| compound | space group | system | method | remark | result |
|---|---|---|---|---|---|
| titanium disilicide | Fddd, no. 70 | iron hopping between interstitial positions, c > b > a | PBEsol on r2SCAN geometries | not checked against measurements | migration energy for three-dimensional diffusion 1.60 eV; highest saddle-point energy along the Fe diffusion path relative to bulk Fe 2.90 eV |
| W native oxide, modeled as a-WO3 with 4.1 OH/nm² | - | reaction O-H* + Ru(EtCp)2 → O-Ru(EtCp)* + EtCpH (Ru(EtCp)2 = bis(ethylcyclopentadienyl)ruthenium) at a full inhibitor layer of butylphosphonic acid (bound by BuPO3H2 + OH* → PC4H10O3* + H2O; 1.4 per nm²), 1.46 nm² of surface per supercell | r2SCAN+rVV10 | not checked against measurements; from a constrained structure, not a true saddle; its electronic state is in doubt; one patch of a glass that a learned potential made | activation energy from the adsorbed state 1.16 eV |
| extra H atom at an interstitial site near the amorphous HfO2/amorphous In3GaZn2O8 interface | - | in a-HfO2 2.9 Å from interface 2, bound to 1 O at charge +1, to 2 Hf + 1 Zn at charge -1, Fermi energy at the a-In3GaZn2O8 valence-band edge, against the isolated H2 molecule | HSE06 | one site in one model; not checked against measurements | E^f (q = +1) -2.83 eV |
| bare TiN(100) | - | MoCl5 adsorbed on a full inhibitor layer of HCOOH (bound by HCOOH → CHO2* + ½ H2; 5.6 per nm²), 1.78 nm² cell, gas at 10 Pa | transition-state theory on optB88-vdW//r2SCAN+rVV10 | not checked against measurements; each molecule is taken to wait as the bound ion; the adsorbed precursor is ionized, so this holds only at about one per cell; with estimated vibrations | log10(equilibrium coverage) of the molecularly adsorbed species at 400 °C, as a fraction of sites and with reactions neglected -3.8 |
| aqueous reaction H2O + H16Si10 (SMILES [SiH2]1[SiH]2[SiH2][SiH]3[SiH2][SiH]1[SiH2][SiH]([SiH2]2)[SiH2]3) → H16OSi10 (SMILES O[SiH]1[SiH]2[SiH2][SiH]3[SiH2][SiH]([SiH2]2)[SiH2][SiH]1[SiH2]3) + H2 | - | undissociated species, c = 1 mol/L, pure H2O as implicit solvent only | PBE0-D3(BJ)/SMD//B3LYP-D4 | checked against only a few measurements | free-energy change ΔG from reactants to products at 25 °C -36.7 kJ mol⁻¹ |
| H segregated at the Σ3 (112)[1-10] symmetric tilt grain boundary in fcc Al | - | solute concentration at the boundary of 1 atom/0.78 nm² | RPBE | only its sign in r2SCAN was checked against measurements | Rice-Wang embrittlement energy per solute atom, signed negative for embrittlers and positive for cohesion enhancers, solute not redistributed after cleavage -0.42 eV |
| gas-phase oxidative addition Ir(acac)(cod) + HI → IrH(acac)(cod)I | - | acac: acetylacetonate, cod: 1,5-cyclooctadiene | transition-state theory with Eckart tunneling on ωB97M-V//ωB97X-D3(BJ) | this method missed its lab check on rates; overstated, as the saddle lies below the reactants; may be far slower at low pressure | log₁₀[k_∞(100 °C)/(cm³ molec⁻¹ s⁻¹)] -13.4; log₁₀[k_∞(200 °C)/(cm³ molec⁻¹ s⁻¹)] -13.6; log₁₀[k_∞(300 °C)/(cm³ molec⁻¹ s⁻¹)] -13.7; log₁₀[k_∞(400 °C)/(cm³ molec⁻¹ s⁻¹)] -13.8 |
| rutile GeO2 | P42/mnm | Cl on O's site, charge +1, no free-carrier scattering, averaged over directions | HSE06 (partly with r2SCAN force constants) + T-matrix and Boltzmann transport | the same calculation in r2SCAN missed its lab check on dopants that give free carriers; the defect's scattering is probably a little low; rough, as an atom is too loosely held to be harmonic | lattice heat conductivity for 1 × 10¹⁷ defects per cubic centimetre at 300 K 52.4 W/m·K; phonon heat conductivity for 1 × 10¹⁸ defects per cubic centimetre at 300 K 52.1 W/m·K; lattice heat conductivity for 1 × 10¹⁹ defects per cubic centimeter at 300 K 50.4 W/m·K; κ_ph (T = 300 K, N_def = 1 × 10²⁰ cm⁻³) 42.3 W/m·K; phononic thermal conductivity at 300 K with 1 × 10²¹ defects per cubic centimetre 22.6 W/m·K |